At the ωB97M-V/SMD//B3LYP-D4 with no outer waters level, Ge(H3SiO4)(OH)4⁻ (aq) (trigonal bipyramidal, singlet, ligand bound by 1 O, protonated at O ×3; ligand, in any protonation state: silicate) shows a WBI(Ge–O_ligand) of 0.54, a lowest Ge–OH Wiberg bond index of 0.60 and a max Wiberg BO for Ge–hydroxo bonds of 0.71.
At the transition-state theory on HSE06-D3(BJ)//r2SCAN+rVV10 level, the reaction N-H* + HfCl4 → N-HfCl3* + HCl at a full inhibitor layer of acetylacetone (enol) (bound by Hacac + NH2* → C5H7O2* + NH3; 3.4 per nm²), less one molecule per cell, on amorphous Si3N4 with 4.3 NH2 and 4.3 NH per 100 Å² of surface (10 Pa gas pressure, 1.16 nm² cell) (remark: not checked against measurements; from a constrained structure, not a true saddle; its edge-sharing tetrahedra may be unusually reactive; one patch of a glass that a learned potential made; the separated products may be too high; the slab has a lower form; with estimated vibrations) shows a log10 of the net rate per site in s⁻¹ at 150 °C, ignoring competing reactions of -6.3, a log10 of the net rate per site in s⁻¹ at 250 °C, ignoring competing reactions of -2.2 and a log10 of the net rate per site in s⁻¹ at 350 °C, ignoring competing reactions of -1.3.
At the rev-vdW-DF2 level, AlCl3I* dissociation to AlCl3* + I* on the (110) face of the γ phase of TiAl, Al-terminated shows a transition-state Al–I bond length for the bond being broken of 2.77 Å, a TS imaginary mode frequency with a frozen slab (absolute value) of 69 cm^-1, a q_ads(TS), net Bader charge of -1.18 e and a ZPE(TS) − ZPE(reactant state) of -0.01 eV.
According to r2SCAN, interstitial H in amorphous In-Ga-Zn-O with an In:Ga:Zn atomic ratio of 5:1:3 (N = 168 atoms, sample 5, EF − E_CBM = 0, with respect to ½H2) (remark: a learned potential made the glass; not checked against measurements) has a formation energy of the most favorable site in the +1 charge state of -1.80 eV and a minimum formation energy across sites in the -1 charge state, excluding non-hydride configurations at -1 of 1.18 eV.
At the r2SCAN + T-matrix and Boltzmann transport level, the Be_In defect in indium gallium zinc oxide (space group R3m, #160) (ordered structure, charge state -1, off-center Be, free-carrier scattering neglected, defect concentration 1 × 10²⁰ cm⁻³) (remark: this method missed its lab check on dopants that give free carriers; the defect's scattering is probably a little low; the real, disordered material conducts heat much less well) shows an avg. phonon-defect relaxation rate 1/τ_def (f = 0.5 THz) of 0.030 ns⁻¹, an avg. phonon-defect relaxation rate 1/τ_def (f = 1 THz) of 0.45 ns⁻¹, an avg. phonon-defect relaxation rate 1/τ_def (f = 1.5 THz) of 2.2 ns⁻¹, an avg. phonon-defect relaxation rate 1/τ_def (f = 2 THz) of 6.4 ns⁻¹, an avg. phonon-defect relaxation rate 1/τ_def (f = 3 THz) of 53 ns⁻¹ and an avg. phonon-defect relaxation rate 1/τ_def (f = 4 THz) of 96 ns⁻¹.
At the r2SCAN+rVV10 level, an F atom (in F4H2NW; bonded to W; accepting 2 H bonds from O; one of 4 alike) of the adsorbed product of the step O-WF5* + NH3 → O-WF4(NH2)* + HF (earlier: WF6 binds at O-H and loses F as HF) on α-cristobalite SiO2(101) with 4.9 Q³ silanols/nm² (0.61 nm⁻² coverage) (remark: the product may have lower forms) shows a fluorine–tungsten bond length of 1.93 Å, a minimum H···A hydrogen-bond distance with this atom as acceptor A and O as donor of 1.85 Å and a perpendicular height above the outermost heavy atom of the adsorbate-free substrate of 1.1 Å.
According to r2SCAN+rVV10 with HSE06 band edges, the C_Ge defect in ordered GeSe0.75S0.25 (space group P-1, #2) (ordered-alloy cell, site 2i, Se coordination number 3, mean interatomic distance to these Se atoms 2.55 Å) (remark: a charge may not be stable) has an upper limit of the stable charge-state range of 2 e.
According to r2SCAN-D4//ωB97X-D3(BJ), the formation of the Ta(NH2)3⁺/O⁻ ion pair in electron collisions with free TaO(NH2)3 molecules (remark: not checked against measurements) has a 0 K thermochemical threshold energy of 12.49 eV.
According to r2SCAN+rVV10, a substrate-free Hf0.5Zr0.5O2 film with a thickness of 6 cation layers, cut parallel to the (001) plane of the polar Pca21 crystal (polarization along the c axis, alternating Hf/Zr layers, per 26 Å² surface cell: 3 adsorbed H2O per side, 1 H⁺ moved from the positive to the negative side) (remark: not checked against measurements) has an average bond length of 3-fold coordinated O at the negative polar surface of 2.11 Å, a mean atoms-in-molecules (AIM) charge per O atom bonded to 3 cations at the negative (P−) polar face of -1.33 e, a mean metal–OH distance for OH bonded to 1 metal atom at the negative polar face of 2.17 Å, an average Bader charge qB of OH attached to 1 cation on the negatively polarised face of -0.68 e, an average M–(μ_2-OH) bond length at the P− surface of 2.17 Å and an average Bader charge qB of OH bridging 2 cations on the negatively polarised face of -0.68 e.
According to RPBE ΔSCF on r2SCAN+rVV10 geometries, an Al atom (bonded to 3 Cl, and to 2 Ru and Al of the surface) of intact adsorbed AlCl3 on bare, unpassivated (110) RuAl (1.00 nm⁻² coverage) (remark: not checked against measurements; at best metastable, as a reacted form is lower) has a work-function-corrected Al 2p3/2 binding energy shift vs. Al with 3 bonded Cl neighbours in AlCl3 vapour (Φ of the adsorbate-free surface added) of -3.94 eV.
At the r2SCAN level, the Ge_Sc defect in scandium trialuminide (space group Pm-3m, #221) shows a Ge Bader charge of -0.88 e, a Ge magnetic moment of 0.0 μB, a trace of the relaxation volume tensor of 1.7 Å3 and a nearest Ge–Al separation of 2.84 Å.
At the HSE06 level, the Pt_i defect in diamond cubic silicon (space group Fd-3m, #227) (minimum-energy configuration at every charge state) shows an E(1+/0) - E_VBM of 0.03 eV, a linear pressure coefficient of ε(+1/0) − E_VBM of -7 meV/GPa and a rate of change with pressure of EC − ET for the (+1/0) level of -11 meV/GPa.